the protonolysis reaction Ti(NH2)Cl3(g) + NH3(g) → Ti(NH2)2Cl2(g) + HCl(g) was studied in transition-state theory with Eckart tunneling on CCSD(T)//ωB97X-D3(BJ) (remark: the same calculation in ωB97M-V missed its lab check on rates; its basis overbinds saddles with such heavy atoms, so the barrier is probably too low), where its common logarithm of the high-pressure limiting rate coefficient in cm³ molecule⁻¹ s⁻¹ at 100 °C equals -23.3, its common logarithm of the high-pressure limiting rate coefficient in cm³ molecule⁻¹ s⁻¹ at 200 °C equals -21.4, its common logarithm of the high-pressure limiting rate coefficient in cm³ molecule⁻¹ s⁻¹ at 300 °C equals -20.1 and its common logarithm of the high-pressure limiting rate coefficient in cm³ molecule⁻¹ s⁻¹ at 400 °C equals -19.1.

Ge replacing Si complexed with Hf replacing Si (Ge_Si–Hf_Si) in α-quartz silica (charge -1, spin 1/2, about C1 symmetry, nucleus: O with 1 Ge at 1.79 Å and 1 Hf at 1.92 Å, 1.79 Å from the atom with the most spin) was studied in HSE06 hybrid DFT (remark: a lower, rearranged state exists), where its spin-up minus spin-down p occupation in the atom's PAW sphere equals 0.019 electrons.

Within CCSD(T)//ωB97X-D3(BJ), the protonolysis reaction Al(CH3)(OH)Cl(g) + H2O(g) → Al(OH)2Cl(g) + CH4(g) (remark: the same calculation in ωB97M-V missed its lab check on activation energies) is found to have an enthalpic barrier at 298 K from infinitely separated reactants along the singlet reaction path of -1.9 kJ/mol.

The reaction O-H* + InEt3 → O-InEt2* + C2H6 (first ligand exchange) on wurtzite ZnO(0001) with a bridging hydroxyl coverage of 5.6 OH/nm² (surface supercell of 1.08 nm²) was studied in RPBE//r2SCAN+rVV10 (remark: r2SCAN+rVV10 missed its lab check on barriers; the polar slab has an unscreened field), where its transition state energy with respect to the isolated reactants equals 0.69 eV and its barrier of the reverse reaction, largest rise from a local minimum to a saddle point equals 1.37 eV.

Within HSE06 hybrid DFT, interstitial H near the interface of orthorhombic HfO2(100) on amorphous Al2O3 (0.2 Å into the amorphous Al2O3 from interface 1, bonded to 1 O at charge +1, bonded to 2 Al at charge -1) (remark: one site in one model; the H stays a proton, with its electrons on the stack's own atoms; its depth differs with its charge; this method missed its lab check) is found to have an effective U for charge state 0 of -2.79 eV.

Within PBEsol on rescaled r2SCAN geometries, a free-standing 1.25 nm thick (0001) film of Pd2Si [P-62m] (7 atomic layers, both faces Pd/Si-terminated and cut 1.75 Å above the next Pd/Si layer, 300 K, current along [1-100]) (remark: not checked against measurements) is found to have a conductance per unit width in the ballistic limit (Fermi energy shifted by -0.2 eV) of 4.86 G₀/nm, a conductance per unit width in the ballistic limit (Fermi energy shifted by -0.1 eV) of 4.17 G₀/nm, a conductance per unit width in the ballistic limit (Fermi energy shifted by +0.1 eV) of 4.50 G₀/nm and a conductance per unit width in the ballistic limit (Fermi energy shifted by +0.2 eV) of 5.17 G₀/nm.

Within LAK on r2SCAN geometries, an O atom (bonded to 2 Ga and 1 Zn at 1.88 to 2.00 Å) in amorphous GaZnO_x (Ga/Zn = 5/1) (non-defective cell, melt-quench realization 8) (remark: such values missed their lab check; a learned potential made the glass) is found to have a ¹⁷O NMR quadrupolar coupling parameter C_Q of 5.17 MHz.

An In atom (with a share of the trapped electrons; neighbours O at 2.15, 2.26 and 2.31 Å; nearest metal Ga at 2.86 Å; 1.5 Å from the defect) at an O vacancy (charge 0; the missing O was bonded to 1 In and 2 Ga; nearest metals In at 1.5 Å, Ga at 1.9 Å, In at 3.2 Å, Ga at 3.2 Å and Ga at 3.4 Å) in amorphous InGaO_x (In/Ga = 2/1) was studied in LAK ΔSCF on r2SCAN geometries (remark: not checked against measurements; a learned potential made the glass; includes a lasting rearrangement of the glass), where its ΔBE(In 3d) relative to the In mean in the defect-free film equals -0.13 eV.